[r²SCAN] Zr2TiSnTe8 (P2/m), sheet, 2 layers: N(E) within ~0.2 eV of EF = 0.261 states/eV per atom
[r2SCAN+rVV10] K3CrH6 (Fm-3m): total magnetic moment per atom = 0.30 μ_B/atom
[SevenNet-0 (machine-learned potential)] La₂Cu₃Ga₄Al (P4̄m2), neutral lanthanum-on-gallium antisite (site 1 of 3), 30-atom cell, from the pure elements: energy of formation = 1.83 eV
[r²SCAN] LaScNi₂Sn₂ (P3̄m1), arsenic substituting for tin, 25% As: N(E) within ~0.4 eV of EF = 0.533 states/eV per atom
[r²SCAN] Ti5Se4 (I4/m), (101) surface, 9.7 Å film: surface formation energy = 1.41 J/m^2
[SG4] La3CoAl3Sn2 (P31m), neutral La vacancy, 27-atom cell: N(E) within ~0.4 eV of EF = 0.585 states/eV per atom
[r²SCAN] LaRh₂P₂ (P4/nmm), (100) facet, 12.5 Å film: calculated energy band gap = 0.00 eV
[r²SCAN] Hf₂CoSn (P2₁/m), (100) facet, 5.4 Å film: E_vac − EF = 4.26 eV
[HSE] La₂Ni₂Ga (C2/c), (010) facet, 11.0 Å film: N(E) within ~0.2 eV of EF = 0.606 states/eV per atom
[optB86b-vdW] Nb₂SnTe₆ (C2/m) (remark: doubtful: it includes the strain energy of another functional's geometry): formation energy = -0.33 eV per atom
[HSE] Hg₃Se₂Te (Cc), (010) facet, 6.7 Å film (remark: doubtful: it includes the strain energy of another functional's geometry): surface formation energy = 0.15 J/m^2
[HSE] MnPt₃Sb₈ (R3̄), (0001) facet, 3.7 Å film (remark: not the ground state): calculated energy band gap = 0.00 eV